{"compound": "W(CO)6 adsorbed on CH3-terminated Si(111), with one CH3 on each top Si atom", "system": "adsorbed as the whole molecule, 0.87 per square nanometre", "method": "r²SCAN+rVV10", "shortest nonbonded distance from adsorbate O to surface H [Å]": 2.71}